DFT results

Within PBEsol, a (11-20)-oriented surface of ordered Hf0.5Zr0.5C in R-3m (8.2-Å-thick slab) is found to have an E_vac − EF of 3.7 eV.
A (10-10)-oriented surface of hexagonal close-packed palladium (11.8-Å-thick slab) was studied in PBEsol, where its E_vac − EF equals 5.3 eV. When Pd (fcc, Fm-3m) is measured, the work function is 4.97 eV (photoelectric).